## InYCa (P6$_{3}$/mmc, No. 194)
r2SCAN results
volume: 29.2 Å³/atom

## MnCeSr$_{2}$O$_{6}$ (P2$_{1}$/c, No. 14)
r2SCAN results
bulk modulus: 153 GPa

## Ir$_{3}$Fe$_{9}$B$_{4}$ (Pm, No. 6)
r2SCAN results
shear modulus: 94 GPa
Young's modulus: 248 GPa

## Au$_{4}$Mg$_{2}$Pr (110) surface (I4/mmm, No. 139)
the study of adsorption in HSE06+D4 (starting from r²SCAN's structures) results
adsorption energy of OH by HSE06+D4: -1.19 eV
adsorption energy of O by HSE06+D4: -0.08 eV
adsorption energy of O less that of OH by HSE06+D4: 1.11 eV

## Fe2Co4GaSi (R-3m)
r2SCAN results
bulk modulus: 222 GPa

## Ag$_{2}$BaSiTe$_{4}$ (I222, No. 23)
r²SCAN+rVV10 results
energy of formation: -0.61 eV/atom

## Al$_{9}$La$_{5}$ (01$\bar{1}$8) surface (R$\bar{3}$m, No. 166)
r2SCAN results
surface energy: 1.05 J/m2

## HgZn2Se3 (Cc)
G0W0 from r²SCAN (with r²SCAN's spin-orbit coupling added) results
calculated least direct gap by G0W0 with spin-orbit coupling: 1.41 eV
calculated excess of the least direct gap over the band gap by G0W0 with spin-orbit coupling: 0.00 eV

## FeGa4 (Im-3m), (100) surface
r2SCAN results
remark: on (100), with the saddle 0.07 eV below the gas
barrier to splitting gaseous H2O in r2SCAN: 0.00 eV

## tetragonal strontium stannate
HSE06 results
calculated band gap: 3.54 eV
observed: SrSnO3 (perovskite, Pnma): optical gap = 4.06 eV

## SnCu$_{2}$Dy$_{2}$ (P4/mbm, No. 127)
r2SCAN results
bulk modulus: 83 GPa

## CoWB (210) surface (Pnma, No. 62)
r2SCAN results
remark: on (210), with the saddle 0.37 eV below the gas
barrier to splitting gaseous H2O in r2SCAN: 0.00 eV

## ZnScY (001) surface (P4/nmm, No. 129)
RPBE results
adsorption energy of N by RPBE: -2.19 eV

## La3BO3N2 (Pnma)
r2SCAN results
energy of formation: -2.73 eV/atom

## GaInAg$_{2}$O$_{4}$ (C2/m, No. 12)
r2SCAN results
energy of formation: -1.30 eV/atom

## BST50 (BaSrTi$_{2}$O$_{6}$) (I4mm, No. 107), Ca$_\text{Ti}$ center
the study of a defect in HSE06 (with r²SCAN's lattice and size correction) results
defect's donor level by HSE06, below the conduction-band bottom: 3.04 eV
defect's acceptor level by HSE06, above the valence-band top: 0.34 eV
defect's deepest level by HSE06, from the nearer band edge: 0.38 eV